Simulation summary

At the DFT-r2SCAN level, CdO3Zr [R3c] shows a shear modulus of 71 GPa and an elastic modulus (E) of 189 GPa.
According to r2SCAN+rVV10, Bi2GdIO7 [Cm] has a magnetization M of 0.00 μB per atom.
At the r2SCAN+rVV10 level, Eu2H3I [P-3m1] (remark: the magnetic order is undecided) shows a maximum on-site magnetic moment of 6.66 Bohr magnetons, a volume magnetization μ0M of 1.51 T and a ferromagnetic stabilization energy relative to the lowest competing magnetic order of 1 meV per magnetic atom.
At the r2SCAN+U level, OU [R-3m] shows a K0 of 130 GPa.
According to r2SCAN+rVV10, V2O5 [P21/m] has a K0 of 39 GPa. Measurements on V2O5 (Pmmn) find a bulk modulus of 50 GPa.
At the vdW-DF-cx level, ZrTiSe4S2 [Pm] shows a magnetization M of 0.00 μB per atom.
According to r2SCAN+U, Ag2VF8 [P-1] has a formation energy per atom of -2.09 eV atom⁻¹.
At the DFT-HSE06 level, Lu3AlO6 [R3] shows a calculated energy gap of 6.13 eV.